Calculated properties

* SnWSe4 [P-6m2], on the lattice of SnWS4: PBE+rVV10L D(E) averaged from about 0.2 eV below to about 0.2 eV above E_F 0.368 states/eV per atom
* Hf3TiN4 [I4/mmm]: LDA D(E) averaged from about 0.2 eV below to about 0.2 eV above E_F 0.356 states/eV per atom
* HgSnSeTe [P-6m2]: LDA D(E) averaged from about 0.2 eV below to about 0.2 eV above E_F 0.339 states/eV per atom
* Mn3GaN [Pm-3m]: LDA D(E) averaged from about 0.2 eV below to about 0.2 eV above E_F 0.673 states/eV per atom, spin polarization around the Fermi energy -15.30 %, largest local magnetic moment (spin contribution) 0.889 μ_B [measured: ordered moment 2.34 μB (cubic, for Mn, 4.2 K)]
* HfTaC2 [P4/mmm]: PBE+SOC D(E) averaged from about 0.2 eV below to about 0.2 eV above E_F 0.277 states/eV per atom, ⟨v_F⟩ 7.685 10⁵ m/s
* NaCl-type lanthanum arsenide: revPBE (remark: doubtful) D(E) averaged from about 0.2 eV below to about 0.2 eV above E_F 0.073 states/eV per atom
* RuFe [Pm-3m]: vdW-DF2 D(E) averaged from about 0.2 eV below to about 0.2 eV above E_F 1.511 states/eV per atom, ⟨v_F⟩ 3.501 10⁵ m/s, spin polarization around the Fermi energy 0.69 %, largest local magnetic moment (spin contribution) 2.640 μ_B
* CsCl-type HfRu: PBEsol D(E) averaged from about 0.2 eV below to about 0.2 eV above E_F 0.215 states/eV per atom, ⟨v_F⟩ 6.688 10⁵ m/s, free-carrier plasma energy averaged over all directions 4.478 eV, product of resistivity and electron mean free path, averaged over directions 20.20 10⁻¹⁶ Ω m²
* Ba2SbI [P4/mmm]: PBE D(E) averaged from about 0.2 eV below to about 0.2 eV above E_F 0.166 states/eV per atom
* IrO2 (iridium oxide) [P42/mnm], +1.5% (001) biaxial strain: PBEsol D(E) averaged from about 0.2 eV below to about 0.2 eV above E_F 0.499 states/eV per atom, elastic strain energy 6.362 meV/atom, average in-plane stress (σ_xx + σ_yy)/2 (tensile > 0) 6.562 GPa
* NiSb (nickel antimonide) [Fm-3m]: AM05 D(E) averaged from about 0.2 eV below to about 0.2 eV above E_F 0.662 states/eV per atom, ⟨v_F⟩ 8.554 10⁵ m/s
* TaReB [Fmmm]: PBEsol D(E) averaged from about 0.2 eV below to about 0.2 eV above E_F 0.603 states/eV per atom